## amorphous InGaZnO4, O atom (bonded to 1 In and 2 Ga; 2.99 Å from the defect) at an O vacancy (charge +2; the missing O was bonded to 1 Ga and 3 Zn; nearest metals Zn at 2.1 Å, Zn at 2.6 Å, Zn at 2.7 Å, Ga at 2.9 Å and In at 3.5 Å)
r²SCAN results
remark: such values missed their lab check; a learned potential made the glass
quadrupole coupling C_Q of ¹⁷O: 5.80 MHz
field-gradient asymmetry η: 0.67